CaMgO2 (space group P3121) by SevenNet-0 (machine-learned potential) => lowest Γ-point phonon frequency excluding acoustic modes (imaginary reported as negative) 44.53 1/cm
Ag1 Hg1 Li1 Se3 Si1 Te1 (space group P1) by HSE06 => lowest Γ-point phonon frequency excluding acoustic modes (imaginary reported as negative) 26.69 1/cm
stannite Cu2ZnSiTe4 (space group I-42m), at 1.5 GPa by r2SCAN => lowest Γ-point phonon frequency excluding acoustic modes (imaginary reported as negative) 55.07 1/cm
H1 Mg1 P1 Ra1 (space group P3m1), -0.5% equibiaxial strain in (0001) by r2SCAN+D3(BJ) => lowest Γ-point phonon frequency excluding acoustic modes (imaginary reported as negative) 125.0 1/cm, average high-frequency dielectric constant 6.698, isotropically averaged refractive index n(λ → ∞) 2.588, ne − no -0.062
Ge2 Ti1 V2 W1 (space group P4mm) by r2SCAN => lowest Γ-point phonon frequency excluding acoustic modes (imaginary reported as negative) 95.80 1/cm
Zn4As2IBr (space group I-4), +0.8% biaxial strain in the (100) plane by r2SCAN => lowest Γ-point phonon frequency excluding acoustic modes (imaginary reported as negative) 28.88 1/cm, average high-frequency dielectric constant 6.650, isotropically averaged refractive index n(λ → ∞) 2.579
La3 Sb4 Sc4 Y1 (space group I4mm), shear strain of +3.6% between the [001] and [100] directions by PBEsol => lowest Γ-point phonon frequency excluding acoustic modes (imaginary reported as negative) 71.21 1/cm
Mo1 S3 Se1 Ti1 (space group P3m1), uniaxial ε_[11-20] = +2.25%, ε⊥ = 0 by r2SCAN+D3(BJ) => lowest Γ-point phonon frequency excluding acoustic modes (imaginary reported as negative) 27.99 1/cm